Computed values

| formula | method | result |
|---|---|---|
| the gas-phase protolysis VCl4 + HI → VCl3I + HCl | ωB97X-D3(BJ) | internuclear separation of the reacting V–Cl bond in the first reactant 2.12 Å; first-reactant Mayer bond order for the V–Cl bond that undergoes reaction 1.20; Hirshfeld charge of V in the first reactant 0.34 e; internuclear distance of the reacting H–I bond in the second reactant 1.61 Å; H–I Mayer bond order in the second reactant (reacting bond) 0.99 |
| the gas-phase ligand exchange VOCl3 + Al(N(CH3)2)3 → VO(N(CH3)2)Cl2 + Al(N(CH3)2)2Cl | ωB97X-D3(BJ) | internuclear separation of the reacting V–Cl bond in the first reactant 2.12 Å; first-reactant Mayer bond order for the V–Cl bond that undergoes reaction 1.12; Hirshfeld charge of V in the first reactant 0.45 e; internuclear distance of the reacting Al–N bond in the second reactant 1.78 Å; Al–N Mayer bond order in the second reactant (reacting bond) 1.11; Hirshfeld partial charge on the Al atom of the second reactant 0.58 e |
| the gas-phase ligand exchange VCl4 + SiH3N(CH3)2 → V(N(CH3)2)Cl3 + SiH3Cl | ωB97X-D3(BJ) | internuclear separation of the reacting V–Cl bond in the first reactant 2.12 Å; first-reactant Mayer bond order for the V–Cl bond that undergoes reaction 1.20; Hirshfeld charge of V in the first reactant 0.34 e; internuclear distance of the reacting Si–N bond in the second reactant 1.72 Å; Si–N Mayer bond order in the second reactant (reacting bond) 1.11; Hirshfeld partial charge on the Si atom of the second reactant 0.34 e |